Calculated properties

RbSc(SeO3)2 (space group P63mc) was studied in r2SCAN meta-GGA, where its E_f equals -1.89 eV per atom.
Within r2SCAN meta-GGA, intermetallic Ti5Ru3 (space group P4/mmm) is found to have a magnetic moment of 0.00 μB/atom.
rubidium tellurite (Rb2TeO3) (space group C2/m) was studied in Meep, on r2SCAN with the gap of HSE06, where its zone efficiency of a planar lens at 532 nm equals 13.2 %.
antiperovskite La3InO was studied in r2SCAN+rVV10, where its modulus of elasticity in shear equals 41 GPa and its Young's modulus E equals 105 GPa.
Within B3LYP, Ti2SiO6 (space group P-31m) (remark: without LO-TO splitting) is found to have a highest Γ-point phonon frequency of 783 cm^-1.
Within r2SCAN meta-GGA, intermetallic Ni7Pt (space group Fm-3m) is found to have a magnetic moment of 0.70 μB/atom.
sulvanite Cu3NbTe4 (space group P-43m) was studied in HSE06 hybrid DFT, where its calculated min. direct gap equals 2.04 eV.
zirconium(IV) sulfide (ZrS2) (space group P-3m1) (temperature: 300) was studied in Boltzmann equation in PET-MAD, on a structure that the potential relaxed and DFT didn't, where its orientationally averaged κ_ph at T = 300 K from the BTE with MLIP force constants equals 10.55 W m⁻¹ K⁻¹, its BTE-calculated κ_latt in the direction of easiest heat flow at 300 K (ML interatomic potential) equals 15.29 W m⁻¹ K⁻¹, its κ_L along the lowest-κ direction at 300 K (MLIP, BTE) equals 1.07 W m⁻¹ K⁻¹, its ratio of κ_L along the most conductive direction to that along the least conductive at 300 K (Boltzmann transport, ML interatomic potential) equals 14.31, its isotopically pure mean κ_L at 300 K (MLIP, BTE) equals 10.73 W m⁻¹ K⁻¹ and its avg. phonon linewidth/frequency (300 K, BTE, ML potential) equals 3.31 %. Experimentally, it has a thermal conductivity of 2.22 W/(m K).
Within r2SCAN meta-GGA, scandium vanadium oxide (ScVO3) (space group Ibca) is found to have a bulk modulus B_0 of 197 GPa.
Within r2SCAN+rVV10, a (0001)-oriented surface of shandite-type Ni3Tl2S2 is found to have a vacuum work function of 4.49 eV.
The (100) surface of BiIn3S6 (space group P21/m) was studied in r2SCAN+rVV10, where its surface energy per unit area equals 0.37 J/m2.
intermetallic Ca2Ag5 (space group Ibam) was studied in r2SCAN meta-GGA, where its volume equals 21.7 Å^3/atom.